| Crystal | Case | Method | Remark | Change in adsorption energy from the clean surface (positive if weaker) [eV] |
|---|---|---|---|---|
| Ru(tmm)(CO)3 adsorbed on Ru(0001) precovered with 7.5 CO per nm² | 1.59 nm² cell, tmm: trimethylenemethane | rev-vdW-DF2 | this method missed its lab check on clean surfaces; an adsorbed state may be short-lived | 0.69 |